Calculated properties

magnetite (Fe3O4) (space group Fd-3m)
functional: r²SCAN
remark: doubtful: it includes the strain energy of another functional's geometry
energy of formation: -1.7 eV/atom
experiment: formation enthalpy = -1118.4 kJ/mol (magnetite, 298.15 K)

rhombohedral CdGeSeTe (space group No. 160)
functional: GGA-PBE
energy of formation: -0.2 eV/atom